Simulation summary

HISS gives a substitutional zinc impurity in cubic diamond (carbon) (total magnetization (μB): 3 for q = +1, 2 for q = 0) (remark: the spin is unsure; this method missed its lab check) a (+/0) CTL above the VBM of 1.22 eV and a (+/0) CTL below the CBM of 4.80 eV.
DD-r2SCAN gives Se on Si's site next to Zn on Si's site in diamond cubic Si in Fd-3m (net spin 1 μB at charge +1 and 0 μB at charge 0) a (+/0) CTL above the VBM of 0.03 eV and a (+/0) CTL below the CBM of 1.12 eV.
HISS predicts that a magnesium-on-silicon substitution paired with a carbon interstitial in 4H-carborundum in No. 186 (at a cubic (k) Si lattice site, total spin moment 0 μB in the 0 charge state and 1 μB in the -1 charge state) (remark: this method missed its lab check) has a (0/-) CTL above the VBM of 2.13 eV and a (0/-) CTL below the CBM of 1.55 eV.
HSE06 + a hydrogenic model with r2SCAN's band mass gives a gallium-on-zinc substitution in ordered Mg$_{0.5}$Zn$_{0.5}$O in No. 26 (alloy with ordered site occupancies) (remark: the host's gap may be too narrow; this method missed its lab check) a (+/0) CTL above the VBM of 3.78 eV and a (+/0) CTL below the CBM of 0.08 eV.
G0W0 from r2SCAN + r2SCAN relaxation energies predicts that a vanadium-on-aluminum substitution in ordered Sc$_{0.125}$Al$_{0.875}$N in No. 8 (ordered-alloy cell, site 2a, N coordination number 4, mean interatomic distance to these N atoms 1.91 Å) (remark: less sure for a partly filled d or f shell; the host's gap may be too narrow; not converged with the cell's size; not checked against measurements) has a (2+/+) CTL above the VBM of 1.92 eV.
r2SCAN+rVV10 on r2SCAN geometries predicts that an interstitial La atom in low-density a-SiO$_{2}$ (average of the lowest-energy sites of the cells) (remark: not checked against measurements; the glass is a bond-switching model) has a (2+/+) CTL above the VBM of 1.99 eV and a (+/0) CTL above the VBM of 4.92 eV.
hybrid DFT (HSE06) gives Te-site Pb in free-standing 2H-MoTe$_{2}$ single layer (remark: such values missed their lab check) a (0/-) CTL above the VBM of 1.05 eV, a (0/-) CTL below the CBM of 0.52 eV and a (0/-1) charge transition level relative to the vacuum level of -4.16 eV.
DD-r2SCAN predicts that a hafnium-on-silicon substitution paired with a nitrogen-on-oxygen substitution in alpha-quartz silicon(IV) oxide in No. 154 (energetically preferred configuration in each charge state) (remark: the pair may not be bound; not checked against measurements) has a (+/0) CTL above the VBM of 3.61 eV, a linear pressure coefficient of ε(+1/0) − E$_{VBM}$ of 71 meV/GPa and a pressure coefficient of the depth of the (+1/0) charge transition level below the conduction band edge of 58 meV/GPa.
HSE06 on r2SCAN geometries predicts that an extra Ag atom in ordinary-density amorphous SiO$_{2}$ built by bond switching (average of the lowest-energy sites of the cells) (remark: not checked against measurements; the glass is a bond-switching model; an electronic state is unsure; inside a band) has a (2+/+) CTL above the VBM of -0.86 eV.
hybrid DFT (HSE06) predicts that a boron-on-germanium substitution in ordered GeSe$_{0.25}$S$_{0.75}$ in No. 2 (ordered alloy, 2i site coordinated by 2 S and 1 Se, mean distance 2.47 Å) (remark: a lower state may be missing; not checked against measurements) has a (+/-) CTL above the VBM of 1.08 eV and a (+/-) CTL below the CBM of 0.55 eV.
DD-r2SCAN predicts that a tungsten-on-aluminum substitution in w-aluminium nitride (total magnetization (μB): 3 for q = 0, 4 for q = -1) (remark: the spin is unsure) has a (0/-) CTL above the VBM of 5.05 eV and a (0/-) CTL below the CBM of 1.60 eV.
hybrid DFT (HSE06) gives a ruthenium-on-cerium substitution in ceria (ceric oxide) in No. 225 (remark: less sure for a partly filled d or f shell; r2SCAN misplaces the host's 4f levels; the host's gap may be too narrow) a (3+/2+) CTL above the VBM of 0.85 eV, a (3+/2+) CTL below the CBM of 2.78 eV, a (2+/+) CTL above the VBM of 2.05 eV, a (2+/+) CTL below the CBM of 1.58 eV, a (+/-) CTL above the VBM of 2.31 eV and a (+/-) CTL below the CBM of 1.32 eV.
HSE06 on r2SCAN geometries predicts that Sn_i in amorphous HfO$_{2}$ (average of the lowest-energy sites of the cells) (remark: not checked against measurements; a learned potential made the glass) has a (4+/2+) CTL above the VBM of 2.34 eV and a (2+/0) CTL above the VBM of 3.85 eV.
r2SCAN with HSE06 band edges predicts that a sulfur-on-oxygen substitution in cubic lanthanum sesquioxide in No. 206 (remark: r2SCAN misplaces the host's 4f levels; an unsure finite-size correction; the host's gap may be too narrow) has a (6+/2+) CTL above the VBM of 1.22 eV and a (6+/2+) CTL below the CBM of 3.71 eV.
DFT (r2SCAN) predicts that a rhodium-on-magnesium substitution in magnesium monoxide in No. 225 (total magnetization (μB): 1 for q = 0, 2 for q = -1) (remark: this method missed its lab check) has a (0/-) CTL above the VBM of 3.68 eV and a (0/-) CTL below the CBM of 2.01 eV.
DD-RSH-CAM predicts that a ruthenium-on-cadmium substitution in ordered Mg$_{0.75}$Cd$_{0.25}$Te in No. 215 (alloy with ordered site occupancies) (remark: spin-orbit coupling matters here, and is left out; less sure for a partly filled d or f shell) has a (+/0) CTL above the VBM of 0.60 eV, a (+/0) CTL below the CBM of 2.76 eV, a (0/-) CTL above the VBM of 2.11 eV and a (0/-) CTL below the CBM of 1.24 eV.
hybrid DFT (HSE06) gives Ti on In's site in zinc-blende InP in F-43m (net spin 0 μB at charge +1 and 1 μB at charge 0) a (+/0) CTL above the VBM of 0.59 eV and a (+/0) CTL below the CBM of 0.76 eV. When InP (F-43m) is measured, the defect level below the conduction band is 0.63 eV (for Ti, donor, substitutional, DLTS) and the defect level below the conduction band is 0.62 eV (for Ti, donor, Ti4+/Ti3+, temperature-dependent Hall effect).
DD-r2SCAN predicts that a calcium-on-hafnium substitution paired with a nitrogen-on-oxygen substitution in monoclinic hafnium(IV) oxide in No. 14 (energetically preferred configuration in each charge state) (remark: not checked against measurements) has a (+/0) CTL above the VBM of 2.49 eV, a linear pressure coefficient of ε(+1/0) − E$_{VBM}$ of -23 meV/GPa and a pressure coefficient of the depth of the (+1/0) charge transition level below the conduction band edge of 31 meV/GPa.
dielectric-dependent range-separated hybrid r2SCAN predicts that Mo-site Ga in free-standing 2H-MoSe$_{2}$ single layer (remark: such values missed their lab check) has a (-/2-) CTL above the VBM of 2.16 eV, a (-/2-) CTL below the CBM of 0.27 eV and a (-1/-2) charge transition level relative to the vacuum level of -3.82 eV.
DFT (r2SCAN) gives an oxygen-on-arsenic substitution paired with a tin-on-gallium substitution in zinc-blende gallium monoarsenide in No. 216 (energetically preferred configuration in each charge state) (remark: the pair may not be bound; one charge would lose its carrier to a band) a (2+/0) CTL above the VBM of -0.01 eV, a linear pressure coefficient of ε(+2/0) − E$_{VBM}$ of -35 meV/GPa and a pressure coefficient of the depth of the (+2/0) charge transition level below the conduction band edge of 146 meV/GPa.
r2SCAN+rVV10 on r2SCAN geometries gives an extra Cd atom in porous organosilicate glass (SiCOH) with two methyl groups to three Si (mean over cells' lowest sites) (remark: not checked against measurements; the glass is a bond-switching model) a (2+/+) CTL above the VBM of 1.56 eV and a (+/0) CTL above the VBM of 2.04 eV.
HSE06 + a hydrogenic model with r2SCAN's band mass predicts that the silicon interstitial in alpha-tin(II) oxide in No. 129 (remark: an unsure finite-size correction; a lower state may be missing; this method missed its lab check) has a (2+/+) CTL above the VBM of 0.29 eV, a (2+/+) CTL below the CBM of 0.04 eV, a (+/0) CTL above the VBM of 0.32 eV and a (+/0) CTL below the CBM of 0.01 eV.
DD-r2SCAN gives a vanadium-on-aluminum substitution in B3 aluminium arsenide (energetically preferred configuration in each charge state) (remark: not checked against measurements) a (0/-) CTL above the VBM of 1.78 eV, a linear pressure coefficient of ε(0/-1) − E$_{VBM}$ of 23 meV/GPa and a pressure coefficient of the depth of the (0/-1) charge transition level below the conduction band edge of -41 meV/GPa.
r2SCAN+rVV10 on r2SCAN geometries gives a single Rh impurity atom in a borosilicate glass of composition four B to 15 Si (average of the lowest-energy sites of the cells) (remark: not checked against measurements; the glass is a bond-switching model; inside a band) a (3+/2+) CTL above the VBM of -1.34 eV.
hybrid DFT (HSE06) predicts that a nitrogen-on-oxygen substitution paired with the hydrogen interstitial in bixbyite diindium trioxide in No. 206 (overall spin moment 1 μB when the defect charge is +1, 0 μB when it is 0, metastable arrangement when it is 0) (remark: one charge is never the lowest (negative U)) has a (+/0) CTL above the VBM of 1.53 eV and a (+/0) CTL below the CBM of 1.07 eV.
DD-RSH-CAM predicts that a palladium-on-germanium substitution in α-quartz germanium(IV) oxide in No. 152 (remark: not converged with the cell's size; less sure for a partly filled d or f shell; the host's gap may be too wide) has a (3+/0) CTL above the VBM of 3.38 eV and a (3+/0) CTL below the CBM of 5.00 eV.
DD-RSH-CAM gives Pd on Hf's site in HfZrO4 in P21 (an ordered alloy) (remark: less sure for a partly filled d or f shell; the carriers may be the host's own; a charge may not be stable) a (2+/+) CTL above the VBM of 1.25 eV and a (2+/+) CTL below the CBM of 5.47 eV.
DD-RSH-CAM gives the iron interstitial in tetragonal zirconium(IV) oxide (remark: a lower state may be missing; less sure for a partly filled d or f shell; this method missed its lab check) a (+/2-) CTL above the VBM of 6.11 eV and a (+/2-) CTL below the CBM of 0.52 eV.
hybrid DFT (HSE06) gives the palladium interstitial in zirconium(IV) silicate in No. 141 (remark: a lower state may be missing; less sure for a partly filled d or f shell; a charge may not be stable; the carriers may be the host's own; the host's gap may be too narrow; this method missed its lab check) a (2-/3-) CTL above the VBM of 6.45 eV and a (2-/3-) CTL below the CBM of 0.00 eV.
hybrid DFT (HSE06) predicts that a rhenium-on-aluminum substitution in rhombohedral lanthanum aluminium oxide in No. 167 (remark: spin-orbit coupling matters here, and is left out; less sure for a partly filled d or f shell; r2SCAN misplaces the host's 4f levels; the host's gap may be too narrow) has a (4+/3+) CTL above the VBM of 1.33 eV, a (4+/3+) CTL below the CBM of 4.15 eV, a (3+/2+) CTL above the VBM of 1.84 eV, a (3+/2+) CTL below the CBM of 3.64 eV, a (2+/+) CTL above the VBM of 2.33 eV and a (2+/+) CTL below the CBM of 3.15 eV.
r2SCAN+rVV10 predicts that CF on S's site in free-standing monolayer 2H-WS2 (remark: depends on the cell's size; such values missed their lab check) has a (+/0) CTL above the VBM of -0.26 eV, a (+/0) CTL below the CBM of 2.24 eV and a (+1/0) charge transition level relative to the vacuum level of -6.22 eV.
HSE06 on r2SCAN geometries gives Al_i in amorphous La$_{2}$Hf$_{2}$O$_{7}$ (average of the lowest-energy sites of the cells) (remark: not checked against measurements; a learned potential made the glass; charge or spin leaves the guest in some cells; a charge between them is left out, as it didn't stay on the guest) a (3+/+) CTL above the VBM of 4.26 eV.